DFT results

tetragonal ZnInSn$_{2}$ [P4/mmm] / r²SCAN / unscreened plasma energy of free electrons: 9.46 eV / least unscreened plasma energy over polarisations: 8.21 eV / lowest plasmon: 12.37 eV / plasmonic quality −ε1/ε2 at 633 nm: 1.9 / sunlight absorbed by an opaque piece: 12 % / daylight through a 10 nm film: 11 %
monoclinic RhSnAs [P2$_{1}$/c] / r²SCAN / unscreened plasma energy of free electrons: 3.72 eV / least unscreened plasma energy over polarisations: 2.74 eV / lowest plasmon: 17.29 eV / sunlight absorbed by an opaque piece: 45 % / daylight through a 10 nm film: 24 % / width of hyperbolic range: 0.00 eV
hexagonal NdCuSi [P6$_{3}$/mmc] / r²SCAN / unscreened plasma energy of free electrons: 2.88 eV / least unscreened plasma energy over polarisations: 1.58 eV / lowest plasmon: 14.29 eV / plasmonic quality −ε1/ε2 at 633 nm: 0.21 / sunlight absorbed by an opaque piece: 49 % / daylight through a 10 nm film: 49 %
tetragonal Ba$_{2}$Au$_{4}$GaSn$_{3}$ [P-4m2] / r²SCAN / unscreened plasma energy of free electrons: 4.84 eV / least unscreened plasma energy over polarisations: 3.89 eV / lowest plasmon: 10.83 eV / plasmonic quality −ε1/ε2 at 633 nm: 0.29 / sunlight absorbed by an opaque piece: 39 % / daylight through a 10 nm film: 31 %
hexagonal Ca$_{3}$Mg$_{3}$In$_{2}$Ga [P-62m] / r²SCAN / unscreened plasma energy of free electrons: 4.08 eV / least unscreened plasma energy over polarisations: 3.31 eV / lowest plasmon: 11.51 eV / plasmonic quality −ε1/ε2 at 633 nm: 0.56 / sunlight absorbed by an opaque piece: 35 % / daylight through a 10 nm film: 27 %
monoclinic Y$_{5}$TiN$_{6}$ [C2/m] / r²SCAN / unscreened plasma energy of free electrons: 3.49 eV / least unscreened plasma energy over polarisations: 3.27 eV / lowest plasmon: 1.33 eV / width of clear window above plasmon: 0.49 eV / sunlight absorbed by an opaque piece: 64 % / daylight through a 10 nm film: 64 %
Mg2PtCu [P4/mmm] / r²SCAN / unscreened plasma energy of free electrons: 7.13 eV / least unscreened plasma energy over polarisations: 5.56 eV / lowest plasmon: 11.56 eV / plasmonic quality −ε1/ε2 at 633 nm: 0.98 / sunlight absorbed by an opaque piece: 24 % / daylight through a 10 nm film: 29 %
trigonal YGaSn [P3m1] / r²SCAN / unscreened plasma energy of free electrons: 1.55 eV / lowest plasmon: 13.90 eV / sunlight absorbed by an opaque piece: 46 % / daylight through a 10 nm film: 22 % / width of hyperbolic range: 0.00 eV / mean interband ε2 from 800 to 2500 nm: 33
La3Cu2Al4 [C2/m] / r²SCAN / unscreened plasma energy of free electrons: 2.96 eV / least unscreened plasma energy over polarisations: 2.60 eV / lowest plasmon: 12.48 eV / plasmonic quality −ε1/ε2 at 633 nm: 0.19 / sunlight absorbed by an opaque piece: 41 % / daylight through a 10 nm film: 24 %
monoclinic Sr$_{2}$Pt$_{2}$In [C2/c] / r²SCAN / unscreened plasma energy of free electrons: 2.41 eV / least unscreened plasma energy over polarisations: 2.01 eV / lowest plasmon: 10.44 eV / plasmonic quality −ε1/ε2 at 633 nm: 0.17 / sunlight absorbed by an opaque piece: 44 % / daylight through a 10 nm film: 31 %
orthorhombic YMnCo [Imma] / r²SCAN / unscreened plasma energy of free electrons: 3.24 eV / least unscreened plasma energy over polarisations: 2.95 eV / lowest plasmon: 8.44 eV / plasmonic quality −ε1/ε2 at 633 nm: 0.16 / sunlight absorbed by an opaque piece: 41 % / daylight through a 10 nm film: 23 %
monoclinic CdBiSb [C2/m] / r2SCAN+rVV10 / unscreened plasma energy of free electrons: 6.80 eV / least unscreened plasma energy over polarisations: 6.40 eV / lowest plasmon: 12.65 eV / plasmonic quality −ε1/ε2 at 633 nm: 1.5 / sunlight absorbed by an opaque piece: 17 % / daylight through a 10 nm film: 20 %